Simulation summary

Q: What does r2SCAN+rVV10 give for R32 Ni3S2(01-12) on Ima2 Sr2In2O5(100)?
A: The shortest interatomic distance across the interface is 1.82 Å.

Task: estimate the r2SCAN+rVV10 result for Fm-3m Al(100) on I-4 Cu2ZnSnSe4(100).
Answer: shortest interatomic distance across the interface 2.44 Å and interface dipole barrier -0.29 eV

Q: What does r2SCAN+rVV10 give for the Co2B(211) (I4/mcm)/As2Te3(201) (C2/m) interface?
A: The shortest interatomic distance across the interface is 2.28 Å and the interface dipole barrier is 0.37 eV.

Task: estimate the r2SCAN+rVV10 result for the Au(110) (Fm-3m)/Y2Ti2O7(110) (Fd-3m) interface.
Answer: shortest interatomic distance across the interface 2.27 Å and interface dipole barrier 1.04 eV

Task: estimate the r2SCAN+rVV10 result for Fm-3m ThP(100) on Pnma LaYO3(100).
Answer: shortest interatomic distance across the interface 2.21 Å and interface dipole barrier 0.53 eV

Q: What does r2SCAN+rVV10 give for the YCu5(0001) (P6/mmm)/RuP2(010) (Pnnm) interface?
A: The shortest interatomic distance across the interface is 2.29 Å and the interface dipole barrier is -1.07 eV.

Task: estimate the r2SCAN+rVV10 result for the CuBr(100) (F-43m)/ZnCr2O4(100) (Fd-3m) interface.
Answer: shortest interatomic distance across the interface 1.90 Å and interface dipole barrier -0.54 eV

Q: What does r2SCAN+rVV10 give for the Ru(0001) (P63/mmc)/CaCN2(01-12) (R-3m) interface?
A: The shortest interatomic distance across the interface is 2.28 Å and the interface dipole barrier is 2.18 eV.

Q: What does r2SCAN+rVV10 give for P63/mmc Zr(0001) on I41/a SrWO4(101)?
A: The shortest interatomic distance across the interface is 2.05 Å and the interface dipole barrier is 2.81 eV.

Task: estimate the r2SCAN+rVV10 result for Fm-3m Pd(110) on Fm-3m CrN(100).
Answer: shortest interatomic distance across the interface 2.17 Å and interface dipole barrier 1.24 eV

Task: estimate the r2SCAN+rVV10 result for the Ti9Se2(100) (Pbam)/Ba2ZnN2(110) (I4/mmm) interface.
Answer: shortest interatomic distance across the interface 1.83 Å and interface dipole barrier 1.75 eV

Task: estimate the r2SCAN+rVV10 result for the Pt(111) (Fm-3m)/SiO2(101) (I-42d) interface.
Answer: shortest interatomic distance across the interface 2.12 Å

Task: estimate the r2SCAN+rVV10 result for the FePt(101) (P4/mmm)/MgSb2O6(001) (P42/mnm) interface.
Answer: shortest interatomic distance across the interface 1.80 Å and interface dipole barrier -1.03 eV

Task: estimate the r2SCAN+rVV10 result for the Al(100) (Fm-3m)/CoCr2O4(110) (Fd-3m) interface.
Answer: shortest interatomic distance across the interface 1.77 Å and interface dipole barrier -0.01 eV

Q: What does r2SCAN+rVV10 give for the Hf5Ge3(0001) (P63/mcm)/CaF2(111) (Fm-3m) interface?
A: The shortest interatomic distance across the interface is 2.15 Å and the interface dipole barrier is 1.23 eV.

Q: What does r2SCAN+rVV10 give for the LuPd(110) (Pm-3m)/SrN6(011) (Fddd) interface?
A: The shortest interatomic distance across the interface is 2.16 Å and the interface dipole barrier is -0.20 eV.

Q: What does r2SCAN+rVV10 give for Cmcm TiSi2(001) on I-42d AgAlSe2(110)?
A: The shortest interatomic distance across the interface is 2.29 Å and the interface dipole barrier is -0.01 eV.

Q: What does r2SCAN+rVV10 give for I4/mmm Pt2Si(100) on I4/mmm Ba2SnO4(001)?
A: The shortest interatomic distance across the interface is 1.65 Å and the interface dipole barrier is 2.88 eV.

Q: What does r2SCAN+rVV10 give for the WSi2(110) (I4/mmm)/CaMg2N2(0001) (P-3m1) interface?
A: The shortest interatomic distance across the interface is 1.83 Å and the interface dipole barrier is 1.50 eV.

Q: What does r2SCAN+rVV10 give for Pmn21 WTe2(001) on Amm2 BaTiO3(010)?
A: The shortest interatomic distance across the interface is 2.92 Å and the interface dipole barrier is 0.02 eV.

Q: What does r2SCAN+rVV10 give for I4/mcm Ta5Si3(110) on Pm-3m RbCaF3(110)?
A: The shortest interatomic distance across the interface is 2.04 Å and the interface dipole barrier is 1.42 eV.

Task: estimate the r2SCAN+rVV10 result for P63/mmc Co(10-11) on I4/mmm Ca4Bi2O(001).
Answer: shortest interatomic distance across the interface 2.77 Å and interface dipole barrier 1.80 eV

Q: What does r2SCAN+rVV10 give for the Pt3Si(110) (C2/m)/MoTe2(0001) (P63/mmc) interface?
A: The shortest interatomic distance across the interface is 2.69 Å and the interface dipole barrier is 1.15 eV.

Task: estimate the r2SCAN+rVV10 result for the Pt(111) (Fm-3m)/AlAsO4(0001) (P3121) interface.
Answer: shortest interatomic distance across the interface 2.08 Å and interface dipole barrier 0.80 eV

Task: estimate the r2SCAN+rVV10 result for Pm-3m NdHg(100) on I4/mmm CaO2(001).
Answer: shortest interatomic distance across the interface 2.21 Å and interface dipole barrier 0.82 eV

Task: estimate the r2SCAN+rVV10 result for P63/mmc Cr2AlC(10-10) on Cmcm BaPdS2(110).
Answer: shortest interatomic distance across the interface 2.31 Å and interface dipole barrier 1.52 eV

Task: estimate the r2SCAN+rVV10 result for the Ta(100) (Im-3m)/PbS(100) (Fm-3m) interface.
Answer: shortest interatomic distance across the interface 2.43 Å and interface dipole barrier -0.22 eV

Q: What does r2SCAN+rVV10 give for P63/mmc Nb4AlC3(0001) on R-3c RhF3(01-12)?
A: The shortest interatomic distance across the interface is 1.79 Å and the interface dipole barrier is -3.66 eV.

Q: What does r2SCAN+rVV10 give for the W5Si3(110) (I4/mcm)/AgInSe2(110) (I-42d) interface?
A: The shortest interatomic distance across the interface is 2.48 Å and the interface dipole barrier is -0.02 eV.

Task: estimate the r2SCAN+rVV10 result for the YCo5(0001) (P6/mmm)/MgTiO3(0001) (R-3) interface.
Answer: shortest interatomic distance across the interface 2.10 Å and interface dipole barrier 1.71 eV

Task: estimate the r2SCAN+rVV10 result for the Co(10-10) (P63/mmc)/KYS2(10-11) (R-3m) interface.
Answer: shortest interatomic distance across the interface 2.22 Å and interface dipole barrier 2.04 eV

Q: What does r2SCAN+rVV10 give for the SnNb2O6(100) (C2/c)/Si2N2O(100) (Cmc21) interface?
A: The shortest interatomic distance across the interface is 2.07 Å.